According to r²SCAN with a full core hole, an O atom (of a hydroxyl; neighbours In at 2.16 Å (which has 6 O), In at 2.30 Å (5 O), In at 2.37 Å (6 O); H at 0.979 Å; 0.98 Å from the defect) at interstitial H (charge +1; as a hydroxyl; nearest metals In at 2.5 Å, In at 2.5 Å, In at 2.6 Å, In at 3.1 Å and Ga at 3.3 Å) in a-In–Ga–Zn–O with cation ratio In:Ga:Zn = 3:2:1 (remark: such values missed their lab check; a learned potential made the glass) has an O K-edge NEXAFS onset shift referenced to the same atom without the defect of 2.02 eV and a shift of the intensity-weighted mean energy of the O K-edge absorption vs. the same atom with the defect absent of 1.03 eV.
At the r²SCAN with a full core hole level, an O atom (neighbours Ga at 1.86 Å (which has 4 O), Ga at 1.87 Å (4 O), Zn at 1.97 Å (4 O); 2.23 Å from the defect) at an O vacancy (charge +2; the missing O was bonded to 2 Ga and 1 Zn; nearest metals Ga at 2.0 Å, Zn at 2.4 Å, Ga at 2.9 Å, Ga at 3.0 Å and Ga at 3.1 Å) in amorphous gallium-zinc oxide (5:1 Ga:Zn) (remark: such values missed their lab check; a learned potential made the glass; includes a lasting rearrangement of the glass) shows an O K-edge NEXAFS onset shift referenced to the same atom without the defect of 0.31 eV and a shift of the intensity-weighted mean energy of the O K-edge absorption vs. the same atom with the defect absent of -0.05 eV.
According to r²SCAN with half a core hole, an O atom (neighbours Zn at 1.93 Å (which has 4 O), Zn at 2.04 Å (4 O), In at 2.21 Å (5 O), In at 2.47 Å (6 O); 2.46 Å from the defect) at an O vacancy (charge 0; the missing O was bonded to 2 In and 2 Zn; nearest metals Zn at 1.7 Å, In at 1.8 Å, In at 2.1 Å, Zn at 2.3 Å and Zn at 3.0 Å) in amorphous indium-zinc oxide (1:1 In:Zn) (remark: such values missed their lab check; a learned potential made the glass) has an O K-edge NEXAFS onset shift referenced to the same atom without the defect of -0.19 eV and a shift of the intensity-weighted mean energy of the O K-edge absorption vs. the same atom with the defect absent of -0.28 eV.
According to r²SCAN with half a core hole, an O atom (neighbours In at 2.09 Å (which has 4 O), In at 2.14 Å (5 O), In at 2.19 Å (5 O), In at 2.29 Å (6 O); 2.28 Å from the defect) at an O vacancy (charge +2; the missing O was bonded to 4 In; nearest metals In at 2.2 Å, In at 2.4 Å, In at 2.5 Å, In at 2.7 Å and In at 3.6 Å) in a-In–Ga–Zn–O with cation ratio In:Ga:Zn = 4:1:1 (remark: such values missed their lab check; a learned potential made the glass) has an O K-edge NEXAFS onset shift referenced to the same atom without the defect of -0.15 eV and a shift of the intensity-weighted mean energy of the O K-edge absorption vs. the same atom with the defect absent of -0.14 eV.
According to r²SCAN with half a core hole, an O atom (neighbours Ga at 1.90 Å (which has 4 O), Zn at 1.99 Å (4 O), Zn at 2.15 Å (5 O), Zn at 2.21 Å (4 O); 2.55 Å from the defect) at an O vacancy (charge 0; the missing O was bonded to 2 Ga and 1 Zn; nearest metals Zn at 1.5 Å, Ga at 1.6 Å, Ga at 2.5 Å, Zn at 3.0 Å and Ga at 3.3 Å) in amorphous gallium-zinc oxide (1:1 Ga:Zn) (remark: such values missed their lab check; a learned potential made the glass) has an O K-edge NEXAFS onset shift referenced to the same atom without the defect of -0.06 eV and a shift of the intensity-weighted mean energy of the O K-edge absorption vs. the same atom with the defect absent of -0.53 eV.
According to r²SCAN with half a core hole, a hydroxyl's O at interstitial H (charge +1) in am-InGaZnO4 (remark: such values missed their lab check; a learned potential made the glass; some sites aren't minima in HSE06; some sites include a lasting rearrangement of the glass) has a shift in the O K-edge absorption threshold from that of the same atom with no defect, average of the 9 sites with bonds to 1 indium and 1 gallium atoms of 1.97 eV and a shift in the O K-edge absorption threshold from that of the same atom with no defect, average of the 12 sites with bonds to 1 indium and 2 zinc atoms of 2.15 eV.
According to LAK with a full core hole on r²SCAN geometries, an O atom (of a hydroxyl; neighbours Ga at 1.88 Å (which has 4 O), Ga at 1.94 Å (5 O); H at 0.976 Å; 0.98 Å from the defect) at interstitial H (charge +1; as a hydroxyl; nearest metals Ga at 2.4 Å, Ga at 2.5 Å, Ga at 3.0 Å, Ga at 3.1 Å and Ga at 3.2 Å) in am-Ga2O3 (remark: such values missed their lab check; a learned potential made the glass) has an O K-edge NEXAFS onset shift referenced to the same atom without the defect of 2.66 eV and a shift of the intensity-weighted mean energy of the O K-edge absorption vs. the same atom with the defect absent of 1.02 eV.
According to r²SCAN with half a core hole, an O atom (neighbours Ga at 1.77 Å (which has 3 O), Zn at 1.98 Å (4 O), In at 2.10 Å (5 O); 3.03 Å from the defect) at an O vacancy (charge 0; the missing O was bonded to 1 In and 2 Ga; nearest metals Ga at 1.6 Å, In at 1.9 Å, Ga at 2.4 Å, Zn at 2.8 Å and In at 3.6 Å) in amorphous In-Ga-Zn oxide (In:Ga:Zn = 1:2:1) (remark: such values missed their lab check; a learned potential made the glass) has an O K-edge NEXAFS onset shift referenced to the same atom without the defect of 0.01 eV and a shift of the intensity-weighted mean energy of the O K-edge absorption vs. the same atom with the defect absent of 0.00 eV.
At the r²SCAN with a full core hole level, an O atom (neighbours Ga at 1.84 Å (which has 4 O), Ga at 1.90 Å (5 O), Ga at 1.91 Å (3 O); 2.96 Å from the defect) at an O vacancy (charge 0; the missing O was bonded to 1 In and 2 Ga; nearest metals Ga at 1.3 Å, Ga at 1.7 Å, In at 2.5 Å, Ga at 3.1 Å and Ga at 3.4 Å) in amorphous In-Ga-Zn oxide (In:Ga:Zn = 1:4:1) (remark: such values missed their lab check; a learned potential made the glass) shows an O K-edge NEXAFS onset shift referenced to the same atom without the defect of -0.40 eV and a shift of the intensity-weighted mean energy of the O K-edge absorption vs. the same atom with the defect absent of -0.05 eV.
At the r²SCAN with half a core hole level, an O atom (neighbours Zn at 1.92 Å (which has 4 O), Zn at 1.95 Å (3 O), Zn at 1.98 Å (4 O), Zn at 2.05 Å (4 O); 2.71 Å from the defect) at an O vacancy (charge 0; the missing O was bonded to 1 In and 3 Zn; nearest metals Zn at 1.5 Å, Zn at 1.5 Å, In at 2.1 Å, Zn at 2.5 Å and Zn at 3.0 Å) in amorphous In-Zn oxide (In:Zn = 1:3) (remark: such values missed their lab check; a learned potential made the glass; it may ionize in a larger cell) shows an O K-edge NEXAFS onset shift referenced to the same atom without the defect of -0.97 eV and a shift of the intensity-weighted mean energy of the O K-edge absorption vs. the same atom with the defect absent of -0.36 eV.
According to r²SCAN with half a core hole, an O atom (neighbours Ga at 1.87 Å (which has 4 O), Ga at 1.94 Å (3 O), In at 2.21 Å (6 O); 3.27 Å from the defect) at an O vacancy (charge 0; the missing O was bonded to 2 In and 2 Ga; nearest metals Ga at 1.5 Å, Ga at 1.7 Å, In at 2.5 Å, In at 2.7 Å and In at 3.6 Å) in amorphous indium-gallium oxide (3:1 In:Ga) (remark: such values missed their lab check; a learned potential made the glass) has an O K-edge NEXAFS onset shift referenced to the same atom without the defect of -0.32 eV and a shift of the intensity-weighted mean energy of the O K-edge absorption vs. the same atom with the defect absent of 0.00 eV.
According to r²SCAN with a full core hole, an O atom (neighbours Zn at 1.89 Å (which has 4 O), Ga at 1.90 Å (5 O), Zn at 1.94 Å (4 O); 3.5 Å from the defect) at an O vacancy (charge 0; the missing O was bonded to 1 Ga and 3 Zn; nearest metals Zn at 1.6 Å, Ga at 1.6 Å, Zn at 2.4 Å, Zn at 2.4 Å and Ga at 3.2 Å) in amorphous Ga-Zn oxide (Ga:Zn = 1:5) (remark: such values missed their lab check; a learned potential made the glass) has an O K-edge NEXAFS onset shift referenced to the same atom without the defect of -0.32 eV and a shift of the intensity-weighted mean energy of the O K-edge absorption vs. the same atom with the defect absent of 0.29 eV.
At the r²SCAN with a full core hole level, an O atom (neighbours Ga at 1.86 Å (which has 4 O), In at 2.13 Å (5 O), In at 2.14 Å (6 O); 3.25 Å from the defect) at an O vacancy (charge +2; the missing O was bonded to 2 In and 1 Ga; nearest metals In at 2.1 Å, In at 2.4 Å, Ga at 2.8 Å, Ga at 3.1 Å and Zn at 3.3 Å) in a-In–Ga–Zn–O with cation ratio In:Ga:Zn = 2:3:1 (remark: such values missed their lab check; a learned potential made the glass; includes a lasting rearrangement of the glass) shows an O K-edge NEXAFS onset shift referenced to the same atom without the defect of -0.55 eV and a shift of the intensity-weighted mean energy of the O K-edge absorption vs. the same atom with the defect absent of 0.30 eV.
According to LAK with a full core hole on r²SCAN geometries, an O atom (neighbours Ga at 1.88 Å (which has 4 O), Ga at 1.89 Å (4 O), Ga at 1.98 Å (4 O); 2.21 Å from the defect) at an O vacancy (charge +2; the missing O was bonded to 1 In and 2 Ga; nearest metals Ga at 2.1 Å, Ga at 2.4 Å, In at 2.5 Å, Ga at 3.6 Å and Ga at 3.6 Å) in amorphous In-Ga oxide (In:Ga = 1:5) (remark: such values missed their lab check; a learned potential made the glass; includes a lasting rearrangement of the glass) has an O K-edge NEXAFS onset shift referenced to the same atom without the defect of 0.82 eV and a shift of the intensity-weighted mean energy of the O K-edge absorption vs. the same atom with the defect absent of -0.14 eV.
At the LAK with a full core hole on r²SCAN geometries level, an O atom (neighbours Ga at 1.86 Å (which has 4 O), Zn at 1.93 Å (4 O), In at 2.13 Å (3 O); 2.64 Å from the defect) at an O vacancy (charge 0; the missing O was bonded to 1 In and 2 Zn; nearest metals Zn at 1.6 Å, Zn at 1.7 Å, In at 1.8 Å, Zn at 2.8 Å and In at 3.0 Å) in amorphous In-Ga-Zn oxide (In:Ga:Zn = 1:1:4) (remark: such values missed their lab check; a learned potential made the glass) shows an O K-edge NEXAFS onset shift referenced to the same atom without the defect of -0.16 eV and a shift of the intensity-weighted mean energy of the O K-edge absorption vs. the same atom with the defect absent of -0.09 eV.
According to r²SCAN with a full core hole, an O atom (of a hydroxyl; neighbours Ga at 1.89 Å (which has 5 O), In at 2.22 Å (6 O); H at 0.995 Å; 0.99 Å from the defect) at interstitial H (charge +1; as a hydroxyl; nearest metals Ga at 2.4 Å, Ga at 2.5 Å, In at 2.6 Å, In at 2.9 Å and In at 3.1 Å) in amorphous indium-gallium oxide (1:2 In:Ga) (remark: such values missed their lab check; a learned potential made the glass) has an O K-edge NEXAFS onset shift referenced to the same atom without the defect of 1.05 eV and a shift of the intensity-weighted mean energy of the O K-edge absorption vs. the same atom with the defect absent of 1.22 eV.
At the LAK with a full core hole on r²SCAN geometries level, an O atom (neighbours Zn at 1.88 Å (which has 3 O), In at 2.16 Å (5 O), In at 2.23 Å (6 O), In at 2.51 Å (6 O); 2.62 Å from the defect) at an O vacancy (charge +2; the missing O was bonded to 2 In and 2 Zn; nearest metals In at 2.2 Å, Zn at 2.3 Å, Zn at 2.4 Å, In at 2.6 Å and Zn at 3.4 Å) in amorphous In-Zn oxide (In:Zn = 1:2) (remark: such values missed their lab check; a learned potential made the glass; includes a lasting rearrangement of the glass) shows an O K-edge NEXAFS onset shift referenced to the same atom without the defect of -0.44 eV and a shift of the intensity-weighted mean energy of the O K-edge absorption vs. the same atom with the defect absent of -0.20 eV.
At the r²SCAN with half a core hole level, an O atom (of a hydroxyl; neighbours Zn at 1.97 Å (which has 4 O), Zn at 2.09 Å (4 O), Zn at 2.22 Å (5 O); H at 0.993 Å; 0.99 Å from the defect) at interstitial H (charge +1; as a hydroxyl; nearest metals Zn at 2.3 Å, Zn at 2.4 Å, Zn at 2.5 Å, Zn at 2.5 Å and Zn at 2.8 Å) in amorphous indium-zinc oxide (1:5 In:Zn) (remark: such values missed their lab check; a learned potential made the glass) shows an O K-edge NEXAFS onset shift referenced to the same atom without the defect of 1.43 eV and a shift of the intensity-weighted mean energy of the O K-edge absorption vs. the same atom with the defect absent of 1.30 eV.
According to r²SCAN with a full core hole, an O atom (of a hydroxyl; neighbours In at 2.15 Å (which has 5 O), In at 2.23 Å (5 O), In at 2.44 Å (6 O); H at 0.983 Å; 0.98 Å from the defect) at interstitial H (charge +1; as a hydroxyl; nearest metals In at 2.6 Å, In at 2.8 Å, In at 2.9 Å, In at 2.9 Å and In at 3.1 Å) in amorphous indium-zinc oxide (5:1 In:Zn) (remark: such values missed their lab check; a learned potential made the glass) has an O K-edge NEXAFS onset shift referenced to the same atom without the defect of 2.23 eV and a shift of the intensity-weighted mean energy of the O K-edge absorption vs. the same atom with the defect absent of 0.90 eV.
At the r²SCAN with half a core hole level, an O atom (of a hydroxyl; neighbours Zn at 2.06 Å (which has 4 O), In at 2.23 Å (6 O), In at 2.31 Å (6 O); H at 0.980 Å; 0.98 Å from the defect) at interstitial H (charge +1; as a hydroxyl; nearest metals In at 2.6 Å, Zn at 2.6 Å, In at 2.7 Å, In at 3.1 Å and In at 3.2 Å) in amorphous indium-zinc oxide (2:1 In:Zn) (remark: such values missed their lab check; a learned potential made the glass; includes a lasting rearrangement of the glass) shows an O K-edge NEXAFS onset shift referenced to the same atom without the defect of 1.95 eV and a shift of the intensity-weighted mean energy of the O K-edge absorption vs. the same atom with the defect absent of 1.60 eV.
According to r²SCAN with a full core hole, an O atom (neighbours Zn at 1.96 Å (which has 3 O), Zn at 2.00 Å (4 O), In at 2.16 Å (5 O), In at 2.20 Å (4 O); 2.58 Å from the defect) at an O vacancy (charge 0; the missing O was bonded to 2 In and 1 Zn; nearest metals In at 1.8 Å, Zn at 2.0 Å, In at 2.1 Å, In at 3.5 Å and Ga at 3.5 Å) in a-In–Ga–Zn–O with cation ratio In:Ga:Zn = 4:2:3 (remark: such values missed their lab check; a learned potential made the glass) has an O K-edge NEXAFS onset shift referenced to the same atom without the defect of 0.18 eV and a shift of the intensity-weighted mean energy of the O K-edge absorption vs. the same atom with the defect absent of -0.05 eV.
According to r²SCAN with half a core hole, an O atom (neighbours Ga at 1.85 Å (which has 4 O), Ga at 1.88 Å (4 O), Zn at 1.96 Å (4 O); 3.54 Å from the defect) at an O vacancy (charge 0; the missing O was bonded to 1 Ga and 3 Zn; nearest metals Zn at 1.2 Å, Ga at 1.4 Å, Zn at 3.0 Å, Zn at 3.2 Å and Ga at 3.2 Å) in amorphous In-Ga-Zn oxide (In:Ga:Zn = 1:3:2) (remark: such values missed their lab check; a learned potential made the glass; includes a lasting rearrangement of the glass) has an O K-edge NEXAFS onset shift referenced to the same atom without the defect of 0.09 eV and a shift of the intensity-weighted mean energy of the O K-edge absorption vs. the same atom with the defect absent of 0.47 eV.
According to LAK with a full core hole on r²SCAN geometries, an O atom (of a hydroxyl; neighbours Zn at 2.01 Å (which has 4 O), Zn at 2.02 Å (4 O), Zn at 2.04 Å (4 O); H at 0.979 Å; 0.98 Å from the defect) at interstitial H (charge +1; as a hydroxyl; nearest metals Zn at 2.5 Å, Zn at 2.5 Å, In at 2.7 Å, Zn at 2.7 Å and In at 3.0 Å) in a-In–Ga–Zn–O with cation ratio In:Ga:Zn = 2:1:3 (remark: such values missed their lab check; a learned potential made the glass) has an O K-edge NEXAFS onset shift referenced to the same atom without the defect of 2.64 eV and a shift of the intensity-weighted mean energy of the O K-edge absorption vs. the same atom with the defect absent of 1.01 eV.
According to LAK with a full core hole on r²SCAN geometries, an O atom (neighbours Zn at 1.95 Å (which has 4 O), Zn at 1.97 Å (4 O), In at 2.14 Å (5 O), In at 2.28 Å (4 O); 3.15 Å from the defect) at an O vacancy (charge 0; the missing O was bonded to 3 In and 1 Zn; nearest metals In at 2.0 Å, Zn at 2.4 Å, In at 2.5 Å, In at 2.5 Å and In at 3.0 Å) in amorphous In-Ga-Zn oxide (In:Ga:Zn = 1:3:6) (remark: such values missed their lab check; a learned potential made the glass; it may ionize in a larger cell) has an O K-edge NEXAFS onset shift referenced to the same atom without the defect of -0.88 eV and a shift of the intensity-weighted mean energy of the O K-edge absorption vs. the same atom with the defect absent of 0.02 eV.